Computed values

Q: What does r2SCAN give for a neutral Nb vacancy (V_Nb) (site 2 of 2) in ordered Ta0.5Nb0.5C (space group P2/m) (24-atom cell)?
A: The average outward movement of the atoms coordinating the defect site is 0.043 angstrom and the largest host-atom relaxation distance is 0.087 angstrom.

Q: What does r2SCAN give for Hf incorporated on the Zr sublattice (Hf_Zr) in ordered Zr0.5Ti0.5Au3 (space group C2/m) (1 in 4)?
A: The substitutional energy is 0.2 eV.